Simulation summary

formula	space group	functional	nearest-neighbour bond length d(Ir–As) [Å]	nearest-neighbour bond length d(Ca–As) [Å]
CaIrAs	P213	r²SCAN	2.34	3.13